DFT results

(0001) nickel(II) selenide surface (space group P6_3/m), 7.5 Å thin film by r2SCAN+rVV10 => surface energy 0.50 J/m²
Ag2V3S6Se (space group P-62m), (10-10) surface, 14.1 Å film by SevenNet-0 (machine-learned potential) => surface energy 0.66 J/m²
(100) TlCs2Sb surface (space group Imm2), 9.2 Å thin film by PET-MAD-S 1.6 (machine-learned potential) => surface energy 0.29 J/m²
Zn3Sb2 (space group P-1), (100) surface, 8.4 Å film by HSE06 hybrid DFT (remark: doubtful: it includes the strain energy of another functional's geometry) => surface energy 0.31 J/m²
Sc3Rh4Cu (space group R-3m), (10-10) surface, 6.4 Å film by rev-vdW-DF2 (remark: doubtful: it includes the strain energy of another functional's geometry) => surface energy 2.11 J/m²
(110) Pd3PtW2 surface (space group Pmm2), 9.0 Å thin film by DFT (PBEsol) => surface energy 2.30 J/m²
(10-10) Ag3Au2La3 surface (space group P-62m), 19.3 Å thin film by optPBE-vdW (remark: doubtful: it includes the strain energy of another functional's geometry) => surface energy 1.11 J/m²
HfZrCoAs (space group P21/m), (100) surface, 9.9 Å film by r2SCAN meta-GGA => surface energy 1.59 J/m²